compound, symmetry, case, method, theoretical band gap [eV]
Ag1 F2 H1, #194, +3% shear strain between [1-100] and [0001], RS-DDH, 6.2